Calculated properties

When the point defect P_Si in 4H-silicon carbide (4H, Si(k) site, q = +1, defect concentration 1×10²⁰ cm⁻³, free-carrier scattering neglected) is calculated with HSE06 (partly with r2SCAN force constants) + T-matrix and Boltzmann transport (remark: the same calculation in r2SCAN missed its lab check on dopants that give free carriers; the defect's scattering is probably a little low), the lattice thermal conductivity perpendicular to the c axis at 300 K is 483 W/mK and the κ_ph(300 K) along c is 390 W/mK.